First-principles data

DFT-HSE06 gives neutral antisite Ru on the Co sublattice (RuCo) (next to 8 Al, 4 Co and 2 Ru) in RuCoAl2 [Pmm2, no. 25] (24-atom host supercell) a D(E) averaged from about 0.4 eV below to about 0.4 eV above EF of 0.344 states/eV per atom.
DFT-r2SCAN predicts that VMoPt4Si6 [Pm, no. 6] has a D(E) averaged from about 0.4 eV below to about 0.4 eV above EF of 0.215 states/eV per atom.
DFT-HSE06 gives neutral antisite Al on the Zn sublattice (AlZn) in TiCu4ZnAl2 [P4/mmm, no. 123] (32-atom host supercell) a D(E) averaged from about 0.4 eV below to about 0.4 eV above EF of 0.314 states/eV per atom.
DFT-HSE06 gives neutral H at an interstitial site (H_i) in Rh3Ge2 [P-3m1, no. 164] (30-atom host supercell) a D(E) averaged from about 0.4 eV below to about 0.4 eV above EF of 0.203 states/eV per atom.
optB88-vdW gives Pd on the Cu site (PdCu) in AgCu4Bi [F-43m, no. 216] (substitution level 1/16) a D(E) averaged from about 0.4 eV below to about 0.4 eV above EF of 0.295 states/eV per atom.
DFT-HSE06 gives Cs3PtO4 [I4/mmm, no. 139] (remark: doubtful: the cell's symmetry or starting geometry may have kept it from a lower structure) a D(E) averaged from about 0.4 eV below to about 0.4 eV above EF of 0.661 states/eV per atom.
DFT-HSE06 gives neutral antisite Co on the Nb sublattice (CoNb) in NbMoCo4 [R-3m, no. 166] (36-atom host supercell) a D(E) averaged from about 0.4 eV below to about 0.4 eV above EF of 0.471 states/eV per atom, a spin polarization near the Fermi level of -0.92 %, a total magnetic moment per cell of 52.76 μB and a maximum spin magnetic moment on a single atom of 2.157 μB.
DFT-r2SCAN predicts that neutral H at an interstitial site (H_i) in Ca2RhPt3 [R-3m, no. 166] (24-atom host supercell) has a D(E) averaged from about 0.4 eV below to about 0.4 eV above EF of 0.503 states/eV per atom.
r2SCAN+D3(BJ)-ATM gives neutral antisite Mo on the Ti sublattice (MoTi) in TiMoCN [P63mc, no. 186] (32-atom host supercell) a D(E) averaged from about 0.4 eV below to about 0.4 eV above EF of 0.457 states/eV per atom, a spin polarization near the Fermi level of -9.97 %, a total magnetic moment per cell of 6.185 μB and a maximum spin magnetic moment on a single atom of 0.502 μB.
OFR2 predicts that a neutral missing Sb atom (VSb) in Sc2SbTe [R-3m, no. 166] (28-atom host supercell) has a D(E) averaged from about 0.4 eV below to about 0.4 eV above EF of 0.630 states/eV per atom.
HSE12 predicts that Hf on the Zr site (HfZr) (site 1 of 2) in Zr3Ta4C7 [C2/m, no. 12] (substitution level 1/9) has a D(E) averaged from about 0.4 eV below to about 0.4 eV above EF of 0.194 states/eV per atom.
DFT-HSE06 gives PdNiAuIn [Pmmm, no. 47] a D(E) averaged from about 0.4 eV below to about 0.4 eV above EF of 0.206 states/eV per atom.
DFT-r2SCAN predicts that F substituting for O (site 2 of 6) in NbTi3O8 [Pmm2] (1 in 16) has a D(E) averaged from about 0.4 eV below to about 0.4 eV above EF of 0.582 states/eV per atom.
HSE12s predicts that a neutral Br vacancy in RuBr3 [P63/mcm] (24-atom cell) has a D(E) averaged from about 0.4 eV below to about 0.4 eV above EF of 0.169 states/eV per atom.
DFT-PBEsol predicts that Pb on the Bi site (PbBi) in Pd9CuBi2 [P4/mmm, no. 123] (substitution level 1/4) has a D(E) averaged from about 0.4 eV below to about 0.4 eV above EF of 0.729 states/eV per atom.
DFT-PBEsol gives a neutral missing Sr atom (VSr) in SrIn5 [F-43m, no. 216] (24-atom host supercell) (remark: doubtful) a D(E) averaged from about 0.4 eV below to about 0.4 eV above EF of 0.525 states/eV per atom.
DFT-PBEsol predicts that Zr3O [P6322, no. 182] has a D(E) averaged from about 0.4 eV below to about 0.4 eV above EF of 0.694 states/eV per atom.
DFT-r2SCAN gives Ti6Zn7 [R-3m] a D(E) averaged from about 0.4 eV below to about 0.4 eV above EF of 0.661 states/eV per atom, a spin polarization near the Fermi level of 2.03 % and a maximum spin magnetic moment on a single atom of 1.250 μB.
DFT-HSE06 predicts that Ti2Ni2Ag [P4/mbm] has a D(E) averaged from about 0.4 eV below to about 0.4 eV above EF of 0.515 states/eV per atom.
DFT-HSE06 predicts that neutral C at an interstitial site (C_i) in ordered ScTe0.5Se0.5 [P-6m2, no. 187] (48-atom host supercell) has a D(E) averaged from about 0.4 eV below to about 0.4 eV above EF of 0.458 states/eV per atom.
DFT-PBEsol gives Hf on the Y site (HfY) in YSc2 [P-3m1, no. 164] (substitution level 1/9) a D(E) averaged from about 0.4 eV below to about 0.4 eV above EF of 1.633 states/eV per atom.
DFT-r2SCAN predicts that V4CrFe3 [P4/mmm, no. 123] (remark: doubtful) has a D(E) averaged from about 0.4 eV below to about 0.4 eV above EF of 0.657 states/eV per atom, a spin polarization near the Fermi level of 10.03 % and a maximum spin magnetic moment on a single atom of 2.602 μB.
DFT-PBEsol predicts that a neutral missing Ag atom (VAg) in Ag2PO4 [I4/mmm, no. 139] (28-atom host supercell) has a D(E) averaged from about 0.4 eV below to about 0.4 eV above EF of 0.400 states/eV per atom.
SCAN+rVV10 gives LaRhSb2 [C2/m] a D(E) averaged from about 0.4 eV below to about 0.4 eV above EF of 0.703 states/eV per atom.
rev-vdW-DF2 predicts that a neutral Pt vacancy (10-fold site) in Pt3Ni5GeSi3 [Pm] (24-atom cell) has a D(E) averaged from about 0.4 eV below to about 0.4 eV above EF of 0.277 states/eV per atom.
SG4 gives Cl on the C site (ClC) in Ti3CN2 [P21/m, no. 11] (substitution level 1/4) a D(E) averaged from about 0.4 eV below to about 0.4 eV above EF of 0.383 states/eV per atom.
r2SCAN+D3(BJ) gives BaY2S3 [P-3m1, no. 164] a D(E) averaged from about 0.4 eV below to about 0.4 eV above EF of 0.380 states/eV per atom.
mBEEF predicts that V6CoPd [Pm-3, no. 200] has a D(E) averaged from about 0.4 eV below to about 0.4 eV above EF of 1.205 states/eV per atom.
DFT-r2SCAN predicts that neutral antisite Sc on the Ga sublattice (ScGa) in ScPt2Zn2Ga2 [R-3m, no. 166] (28-atom host supercell) has a D(E) averaged from about 0.4 eV below to about 0.4 eV above EF of 0.412 states/eV per atom.
rMS-RPBEl predicts that a neutral C-on-N antisite (site 2 of 2) in Hf7TiC6N2 [Cm] (32-atom cell) has a D(E) averaged from about 0.4 eV below to about 0.4 eV above EF of 0.142 states/eV per atom.
r2SCAN+SOC predicts that Cl on the S site (ClS) (next to 3 Sn) in WSn3S4Se4 [R3m, no. 160] (substitution level 1/8) (remark: doubtful: the average over energy may be far from the value at the Fermi level itself, and can even change the other way) has a D(E) averaged from about 0.4 eV below to about 0.4 eV above EF of 0.327 states/eV per atom.
TM predicts that Si on the C site (SiC) in YRhBC [P4/nmm, no. 129] (substitution level 1/8) has a D(E) averaged from about 0.4 eV below to about 0.4 eV above EF of 0.334 states/eV per atom.